r²SCAN gives potassium closo-hexaborate (Fm-3m) a ratio of bulk modulus to shear modulus of 1.96, a longitudinal wave speed c_L of 4.54 km/s, a shear-wave speed c_s of 2.50 km/s, a Debye-averaged speed of sound of 2.79 km/s, a Debye characteristic temperature of 362 K and a κ_ph,min of 1.0 W/m·K.

r²SCAN gives ε-Cu3Sn (Pmmn) a volume-normalized absorption cross section of a small nanosphere in water (400–700 nm) of 14 μm²/μm³ and a volume-normalized absorption cross section of a small nanosphere in water (700–1350 nm) of 6.4 μm²/μm³.

r²SCAN predicts that SrTeO3 (C2) has a tellurium 5s occupation number per atom of 1.3, a DOS-weighted average of E − E_VBM over occupied Te 5s states of -7.85 eV, a tellurium 5p occupation number per atom of 2.0, a DOS-weighted average of E − E_VBM over occupied Te 5p states of -3.74 eV, an oxygen 2p occupation number per atom of 5.1 and a DOS-weighted average of E − E_VBM over occupied O 2p states of -1.95 eV.

r²SCAN gives Y₃FeSe (P2₁/m) a C44 of 25.0 GPa, a C55 of 28.2 GPa, a C66 of 41.2 GPa, a C15 of 20.7 GPa, a C25 of -1.1 GPa and a C35 of 2.3 GPa.

r²SCAN gives CaLa₃ (P4/mmm) a largest on-site spin moment (sphere-integrated) of 0.10 μB.

r²SCAN predicts that YIrB (P-6m2) has an absorptive part ε_2 of the interband dielectric function averaged from 800 to 2500 nm of 22.

r²SCAN gives Ca2RuAl3 (R-3m) a bare intraband plasma frequency ħω_p of 4.12 eV, a minimum unscreened plasma energy over polarizations of 3.86 eV, a lowest plasmon energy ħω_pl of 14.36 eV, a localised surface plasmon Q factor (−ε_1/ε_2) for 633 nm light of 0.12, a solar absorptance at zero transmittance of 41 % and a VLT (10 nm film) of 26 %.

r²SCAN predicts that Ta₂S (Pbcm) has a CIELAB lightness L* of 78, an a* value of 0.00, a b* of 3 and a chroma C* of 3.